Computed values

PET-MAD (a learned potential) predicts that O hopping along O-Si⁴⁺-O in amorphous SiO2, model A (around 79: Si-O-Si 137° and 138°) at -3.0% strain has an E_final − E_initial for the jump of -0.0497 eV and a migration energy of 1.15 eV.
ωB97M-V (PySCF, def2-TZVPD, basis: def2-QZVPPD) predicts that an isolated H₂(HO)Si–OSiF₃ molecule has a silicon–oxygen bond energy of 6.236 eV and an energy of reaction with atomic F of -0.606 eV.
kinetic Monte Carlo on PET-MAD (a learned potential) predicts that O/Pd(1 ML)/Au(111) (300 L O₂ dosed at 350 K) has an oxygen coverage of 0.67 ML.
DFT-HSE06 predicts that the Si diffusion step along Si(0)-Si(II)-O at the Si(001)-SiO₂ boundary (structure A, entry 38, 2.34 Å Si-Si bond, 143° Si-O-Si angle) has an energy of formation relative to the atom in the silicon crystal of 4.20 eV, an E_final − E_initial for the jump of 1.07 eV and a migration energy of 1.24 eV.
a tunnelling model on r²SCAN (our DFT code, unrelaxed, k points: 4) predicts that Se for Ge in plane 1 (site 3, with 1 Ti, 2 Ge and 1 Si as neighbours) at a contact of amorphous Ti0.33(Si,Ge)0.67 on Si0.5Ge0.5, sample 2 has a decimal logarithm of the specific contact resistivity in ohm cm² of -9.29.
PET-MAD (a learned potential) predicts that O₂ on bare Au_ML/Nb(110) (ε = +8%) has an E_a for O₂ dissociation of 0.00 eV and an O₂ adsorption energy (dissociative) of -4.51 eV.
r²SCAN (CP2K, on a learned potential's structure) gives As diffusion jump via Si⁰–Si³⁺–O at the SiO₂/Si(110) interface (model C, entry 9, d(Si–Si) = 2.34 Å, ∠Si–O–Si = 134°, q = +1) an E_final − E_initial for the jump of 0.885 eV and a migration energy of 1.09 eV.
r²SCAN (VASP, on a learned potential's structure, coarse mesh) gives the Rh Σ3(112) GB with interstitial B at site 1 a grain boundary segregation energy per defect of -0.936 eV and a grain boundary energy (GBE) of 0.0839 J/m².
PET-MAD (a learned potential) predicts that Si hopping along C(for Si²⁺)-O-Si³⁺ at a Si(111)/SiO2 interface, model A (across 12: Si-O-Si 135°) has an energy of formation relative to the atom in the silicon crystal of 0.683 eV and a migration energy of 3.12 eV.
PET-MAD (a learned potential) predicts that a Σ17(410) boundary in copper with one O atom inserted in cavity 1 and another in cavity 2 has a grain boundary segregation energy per defect of -1.14 eV, a grain boundary energy (GBE) of -0.43 J/m² and an excess free volume of 0.817 Å.
HSE06 (VASP) gives atomic oxygen on the Pd monolayer supported on Ir(111) at a strain of -2% an E_ad of O at 1/4 ML coverage of -0.624 eV, a differential O adsorption energy from 1/4 to 1/2 ML of 0.0522 eV, a differential O adsorption energy from 1/2 to 1 ML of 1.68 eV and a work function change at 1/4 ML of 1.08 eV.
PET-MAD (a learned potential) predicts that O₂ on Tc(0001) precovered with 1/2 ML O under -4.9% strain has an E_a for O₂ dissociation of 0.00 eV and an O₂ adsorption energy (dissociative) of -7.86 eV.
a tunnelling model on r²SCAN (VASP, relaxed) gives a-Ti₀.₅₀Si₀.₅₀/Si (contact sample 26, dopant: In_Si, plane 3, site 2, NN: 4 Si) a decimal logarithm of the specific contact resistivity in ohm cm² of -8.93.
PET-MAD (a learned potential, unrelaxed) predicts that an amorphous Ti₀.₆₂Si₀.₃₈ contact on Si (sample 1) with Sn in place of the Si atom at site 9 in the film (adjacent to 7 Ti and 1 Si) has an E_seg relative to the bulk of 0.388 eV.
DFT-r2SCAN gives P for Si in plane 2 (site 1, with 1 Ti and 4 Si as neighbours) at a contact of amorphous Ti0.50Si0.50 on Si, sample 11 a volume change on adding the dopant of -0.282 Å3, a residual energy (dopant removed) of 0.00 eV and a magnitude of the residual volume change ΔV_res after dopant removal of 0.0029 Å3.
DFT-r2SCAN gives the gallium impurity occupying germanium site 3 in plane 5, surrounded by 1 Ge and 3 Si, at an amorphous Ti₀.₃₃(Si,Ge)0.67 contact on Si₀.₅Ge₀.₅ (sample 4) a volume change on adding the dopant of 0.202 Å3, a residual energy (dopant removed) of 0.00051 eV and a magnitude of the residual volume change ΔV_res after dopant removal of 0.18 Å3.
DFT-r2SCAN gives a-Mo₀.₃₃Si₀.₆₇/Si (contact sample 1, dopant: As_Si, plane 4, site 1, NN: 4 Si) a volume change on adding the dopant of 3.47 Å3, a residual energy (dopant removed) of 0.0012 eV and a magnitude of the residual volume change ΔV_res after dopant removal of 0.053 Å3.
PET-MAD (a learned potential, unrelaxed) predicts that an amorphous Ti₀.₅₀Si₀.₅₀ contact on Si (sample 11) with Se in place of the Si atom at site 8 in the film (adjacent to 7 Ti and 2 Si) has an E_seg relative to the bulk of -0.468 eV.
DFT-r2SCAN predicts that a Σ19(116) boundary in molybdenum with carbon occupying interstitial position 1 has a grain boundary segregation energy per defect of -2.41 eV, a grain boundary energy (GBE) of 0.885 J/m², an excess free volume of 0.354 Å and a resistance-area product of 0.8727 fΩ m².
PET-MAD (a learned potential) gives O on the Au(111)-supported Re monolayer with an interlayer of Pd an E_ad of O at 1/4 ML coverage of -5.73 eV, a differential O adsorption energy from 1/4 to 1/2 ML of -5.06 eV, a differential O adsorption energy from 1/2 to 1 ML of -3.13 eV and an O–surface stretching frequency at 1/4 ML of 379 1/cm.
BEEF-vdW (Quantum ESPRESSO, free layers: 2, k points: 12, layers: 4) predicts that O₂ on Ag(111) with no preadsorbed species has an E_a for O₂ dissociation of 1 eV, an O₂ adsorption energy (dissociative) of -0.303 eV and a WF before O₂ adsorption of 4.64 eV.
PET-MAD (a learned potential) predicts that O hopping along Si⁰-Si²⁺-NH(for O) at a Si(001)/SiO2 interface, model B (entry 55: Si-Si 2.36 Å, Si-O-Si 153°) at +1.0% strain has an energy of formation relative to the atom in the silicon crystal of -1.19 eV and an E_final − E_initial for the jump of 3.95 eV.
PET-MAD (a learned potential) predicts that N hopping along Si⁰-Si²⁺-O at a Si(001)/SiO2 interface, model B (entry 35: Si-Si 2.42 Å, Si-O-Si 145°) at -1.2% strain has an E_final − E_initial for the jump of 4.00 eV and a migration energy of 4.86 eV.
HSE06 with spin–orbit coupling gives P for Si in plane 3 (site 2, with 2 Ge and 2 Si as neighbours) at a contact of amorphous Ti0.50(Si,Ge)0.50 on Si0.5Ge0.5, sample 9 an E_seg relative to the bulk of -0.247 eV and an n-SBH change of -0.477 eV.